intermetallic Co<sub>4</sub>ZnAl<sub>3</sub> [Im-3m, #229]
functional: r2SCAN
modulus of rigidity: 131 GPa
E-modulus: 322 GPa

B<sub>2</sub>CaHfO<sub>6</sub> [R-3, #148]
functional: r2SCAN
modulus of rigidity: 62 GPa
E-modulus: 159 GPa

Li10Ni7Co3O20 [C2/m]
functional: r²SCAN+U
modulus of rigidity: 82 GPa
E-modulus: 205 GPa

Mn3FeAl11 [P1]
functional: r2SCAN
modulus of rigidity: 81 GPa
E-modulus: 193 GPa

intermetallic Co<sub>2</sub>PdZn<sub>2</sub> [P4/mmm, #123]
functional: r2SCAN
modulus of rigidity: 64 GPa
E-modulus: 168 GPa

tungsten monocarbide [Fm-3m, #225]
functional: r2SCAN
modulus of rigidity: 170 GPa
E-modulus: 445 GPa
measured: WC (P-6m2): shear modulus = 265 GPa; WC (hexagonal, P-6m2): Young's modulus = 708.04 GPa (293 K)

intermetallic ZrMnNi<sub>2</sub>Ga<sub>2</sub> [P-3m1, #164]
functional: r2SCAN
modulus of rigidity: 51 GPa
E-modulus: 133 GPa

As<sub>5</sub>Cu<sub>2</sub>KLiMn<sub>5</sub> [P4/nmm, #129]
functional: r2SCAN
modulus of rigidity: 21 GPa
E-modulus: 54 GPa

Ti9PbSi2C6 [R3m]
functional: r2SCAN
modulus of rigidity: 129.4 GPa
E-modulus: 313 GPa

CaZnS<sub>2</sub> (calcium zinc sulfide) [P3m1, #156]
functional: r2SCAN
modulus of rigidity: 26 GPa
E-modulus: 69 GPa

Pd<sub>2</sub>PtHg<sub>5</sub>Te (palladium platinum mercury telluride) [P-4m2, #115]
functional: r²SCAN+rVV10
modulus of rigidity: 21 GPa
E-modulus: 59 GPa

Cd<sub>4</sub>NiO<sub>5</sub> (cadmium nickel oxide) [R-3m, #166]
functional: r²SCAN+U
modulus of rigidity: 59 GPa
E-modulus: 157 GPa